When monoclinic (P21/c) ZrO2 with Ga on 6.25% of the cation sites and compensating vacancies on 1.56% of the O sites (clamped to the polar phase's (001) plane at +2% biaxial strain, in its own lowest orientation, one quasi-random Zr30Ga2O63 cell) is calculated with r2SCAN+rVV10, the effective coordination number of Ga is 5.0, the mean bond length of Ga is 1.974 Å, the effective coordination number of Zr is 6.5, the mean bond length of Zr is 2.133 Å, the effective coordination number of O is 3.3 and the mean bond length of O is 2.126 Å.
When polar o-Hf₀.₅Zr₀.₅O₂ with 6.25% of the cations replaced by Ga and 1.56% of the O sites left vacant as compensation ((111) film, εxx = εyy = -1%, single SQS cell (Hf₁₅Zr₁₅Ga₂O₆₃)) is calculated with r2SCAN+rVV10, the effective coordination number of Ga is 4.9, the mean bond length of Ga is 1.953 Å, the effective coordination number of Hf is 6.7, the mean bond length of Hf is 2.122 Å, the effective coordination number of Zr is 6.5 and the mean bond length of Zr is 2.130 Å.
When Zn+Ta co-substituted GaN in the zinc blende structure (cation site fractions: Zn 33.3%, Ta 16.7%) (relaxed lattice parameters and positions (zero stress), one Ga₂₄Zn₁₆Ta₈N₄₈ SQS, no configurational averaging) is calculated with r2SCAN+rVV10, the effective coordination number of Ga is 3.8, the mean bond length of Ga is 1.944 Å, the effective coordination number of Ta is 3.9, the mean bond length of Ta is 1.941 Å, the effective coordination number of Zn is 3.8 and the mean bond length of Zn is 2.021 Å.
We ran r2SCAN+rVV10 on wurtzite GaN alloyed with La at 8.33% of the cation sites ((0001) film, εxx = εyy = +2%, single SQS cell (Ga₄₄La₄N₄₈)) and found that its effective coordination number of Ga is 4.0, its mean bond length of Ga is 1.974 Å, its effective coordination number of La is 4.2, its mean bond length of La is 2.353 Å, its effective coordination number of N is 3.8 and its mean bond length of N is 1.980 Å.